Simulation summary

We ran LC-ωPBE-D3(BJ)/SMD//B3LYP-D4 on the aqueous cleavage of the Si-N bond of SiH(OH)2-NHSiH3 (a cluster model of silicon nitride) by the HO2⁻ anion with its O-O bond intact (associative pathway, 3 additional explicit waters, etchant concentration 1 mol/L) (remark: this method missed its lab check; ωB97M-V's Si-N barriers are far below those from measured etch rates) and found that its activation free energy at 25 °C (largest rise from the reactants or any earlier minimum) is 34.7 kJ mol⁻¹ and its base-10 logarithm of the per-bond Eyring rate in s⁻¹ at 25 °C and an etchant concentration of 1 mol L⁻¹ is 6.7. We ran HSE06-D3(BJ)//r2SCAN+rVV10 on the etch step CF4(g) → CF3 (near the surface, with no covalent bond to it) + F (on 1 Cu), with the surface's Cu-Cu and Cu-Cu formed (CF4 breaking its C-F bond) on bare Cu2O(111) (1.24 nm² cell) (remark: its electronic state is in doubt; the surface is metastable, as it has a lower form) and found that its theoretical electronic band gap of the thin slab in the transition structure, with surface states included is 0.65 eV and its theoretical E_g of the thin slab with adsorbed products, surface states included is 0.66 eV. When La substituting for Hf in HfO2 (hafnium dioxide) (space group Pca21) (charge +1, spin 1, about C1 symmetry, nucleus: Hf with 7 O at 2.03 to 2.26 Å, 8.28 Å from the atom with the most spin) is calculated with DD-PBE0 on HSE06 geometries (remark: a lower, rearranged state exists; the defect's images may have set the spin's place; the electron may be partly the host's own; the isotropic part lacks core polarization), the A_iso(¹⁷⁷Hf) is 6.21 MHz and the ¹⁷⁷Hf anisotropic hyperfine parameter b (A∥ = a + 2b) is 2.57 MHz. When an ordered substitutional alloy with N occupying 1/8 of the P sites in InP (indium monophosphide) (space group F-43m) (electrically neutral F-43m cell of In8P7N, tensile test along [111], fully relaxed apart from the imposed strain) is calculated with DFT (r2SCAN) (remark: past the peak, where the crystal may have given way), the length of the most stretched In–N bond at 10.3% tensile strain is 3.514 Å. We ran RPBE on r2SCAN geometries on vacancy-assisted Si migration in PtAl2 (platinum dialuminide) (space group Fm-3m) (at an Al lattice site with a paired Al vacancy, rich limits bounded by the pure elements or by spontaneously forming vacancies, no competing compounds included) (remark: the same calculation in r2SCAN missed its lab check; diffusion in real samples may be far faster) and found that its E_a for diffusion, equilibrium c_v, Pt-rich is 2.02 eV and its E_a for diffusion, equilibrium c_v, Al-rich is 3.34 eV. When the third intermediate in the aqueous cleavage of the Si-N bond of Si(NH2)3-N(CH3)SiH3 (a cluster model of SiCN) by HF with H3O⁺ (3 further explicit waters, etchant at 1 mol/L, its parts already together, associative path; at this point: adduct) is calculated with ωB97M-V/SMD//B3LYP-D4, the Wiberg bond index of the Si–N bond to the leaving group is 0.78 and the Si-O Wiberg bond order (new bond) is 0.81. When a Si dangling bond (backed by one Ge, one O and one Si) near the interface of SiO2 on Si0.5Ge0.5(001) strained to Si (0.7 Å into the Si0.5Ge0.5 from interface 2, total charge 0, reaction: Si-H + H′2 → Si-H′ + HH′) is calculated with r2SCAN + transition-state theory with a kT/h prefactor (remark: one path at one site in one model; the reactants have a lower arrangement; the same calculation in HSE06 missed its lab check), the decadic logarithm of the forward rate constant in 1/s, corrected for zero-point energy, at 125 °C is -6.4 and the decadic logarithm of the forward rate constant in 1/s, corrected for zero-point energy, at 400 °C is 1.7. When the reaction Rh(cod)(Cp)* → Rh(Cp)* + cod* on Rh(111) precovered with 7.6 CO per nm² (1.57 nm² cell, cod: 1,5-cyclooctadiene) is calculated with RPBE//rev-vdW-DF2 (remark: the barrier may be too high, as the path starts above the reactants' lowest state; DFT didn't follow the whole path; the clean surface's value is doubtful), the difference in gas-referenced transition-state energy between the covered and clean surfaces (covered − clean) is 1.05 eV. We ran LAK on r2SCAN geometries on an O atom (bonded to 1 In and 2 Ga; 2.53 Å from the defect) at an O vacancy holding two H (charge 0; as two H on metals; the missing O was bonded to 3 In and 1 Zn; nearest metals In at 2.0 Å, In at 2.1 Å, Zn at 2.5 Å, In at 2.6 Å and Zn at 3.2 Å) in a-InGaZnO (In:Ga:Zn = 2:1:3) (remark: such values missed their lab check; a learned potential made the glass) and found that its ¹⁷O NMR quadrupolar coupling parameter C_Q is 5.74 MHz. We ran HSE06 + one-dimensional multiphonon theory on Fe on Zr's site in monoclinic ZrO2 (space group P21/c) (net spin 5 μB at charge -1 and 4 μB at charge -2) (remark: the carrier changes its orbital on the way; from an extrapolated curve; such values missed their lab check badly, and real capture can be far faster) and found that its σ_n (direct multiphonon, 300 K, q = -1) is 2.5e-20 cm², its σ_n (direct multiphonon, 150 K, q = -1) is 3.9e-21 cm², its σ_n (direct multiphonon, 450 K, q = -1) is 8.7e-20 cm², its C_n (300 K, direct multiphonon capture, defect charge q = -1 before capture) is 1.7e-13 cm³/s and its E_a of the electron capture cross section around 300 K, defect initially in charge state -1 is 0.08 eV. We ran PBEsol on HSE06 geometries on Ca substituting for Al neighboring a N-site vacancy in 2H-aluminium nitride (charge -1, spin 1/2, about C1 symmetry, nucleus: N with 4 Al at 1.87 to 1.93 Å, 4.84 Å from the atom with the most spin) and found that its ¹⁴N isotropic hyperfine coupling constant is 18.0 MHz, its nitrogen-14 anisotropic hyperfine parameter (A∥ − a)/2 is 1.54 MHz, its ¹⁴N nuclear quadrupole coupling constant is 0.20 MHz and its ∫(ρ↑ − ρ↓) dV over the atom's Voronoi cell is 0.040 electrons. When the reaction (CH3)3CNH2* → (CH3)3CNH* + H* on Mo(110) precovered with 10.7 NH per nm² (1.12 nm² cell) is calculated with harmonic transition-state theory on r2SCAN+rVV10//rev-vdW-DF2 (remark: the same calculation in rev-vdW-DF2 missed its lab check on clean surfaces' barriers; may be too fast, as any rise to the separated fragments isn't counted), the decadic logarithm of the forward rate coefficient in s⁻¹ at 200 °C is 2.1, the decadic logarithm of the forward rate coefficient in s⁻¹ at 300 °C is 4.0, the decadic logarithm of the forward rate coefficient in s⁻¹ at 400 °C is 5.4 and the log10 of the reactive sticking coefficient at 300 °C, neglecting site blocking by the layer is -7.4.